Crystal  Space group  Case  Functional  Remark  Result
Ca2PtB  No. 160  -  DFT-r2SCAN  -  energy of formation -0.5 eV/atom
L12 TiPd3  -  +1.5% biaxial strain parallel to (111)  DFT-HSE06  without LO-TO splitting  top optical phonon 216 cm-1
Ge4S5O3  No. 1  -  DFT-PBEsol  -  bulk modulus 20 GPa
Zr4CO  P2/m  -  WC  -  density of states within about 0.2 eV of the Fermi level 0.975 states/eV per atom
CaCd2La  No. 225  -  LDA (VWN)  -  density of states within about 0.2 eV of the Fermi level 0.729 states/eV per atom; mean Fermi velocity 4.477 10⁵ m/s
SnPbSi  No. 156  constrained to the SnGeSi lattice  DFT-PBEsol  -  density of states within about 0.2 eV of the Fermi level 0.193 states/eV per atom
Ti3Ge5As  No. 5  -  optPBE-vdW  -  calculated band gap 0.0 eV
Hf2C  No. 164  constrained to the Ta2C lattice  BEEF-vdW  -  density of states within about 0.2 eV of the Fermi level 0.541 states/eV per atom; mean Fermi velocity 3.569 10⁵ m/s